tetragonal thallium gallium diselenide (TlGaSe₂) in I4/mcm, (100) facet, film 15.6 angstroms in thickness by LDA -> γ_surf 0.3 J/m^2
nickeline (nickel arsenide), (112̄0) facet, film 3.6 angstroms in thickness by PBE -> γ_surf 0.5 J/m^2
In2MnFeO6 in P-6m2, Hg substituting for In, 1 in 6 by PBE (remark: not the ground state) -> lattice parameter a 3.411 angstrom, c 11.96 angstrom, average bond length at the dopant site (6 nearest neighbors) 2.399 angstrom, volumetric strain based on volume per atom -0.521 %
trigonal In₄Ga₄SSe₇ in P3m1 by LDA -> E_f -0.5 eV per atom